| Crystal | Space group | Theory | Lowest q = 0 optical phonon frequency ν_opt (minus sign if imaginary) [cm^-1] |
|---|---|---|---|
| SrNbIr2Al | I-4m2, tetragonal | PET-MAD-S 1.6 (machine-learned potential) | 122.4 |
| MoPt3 | Pm-3m, cubic | r2SCAN | 110.2 |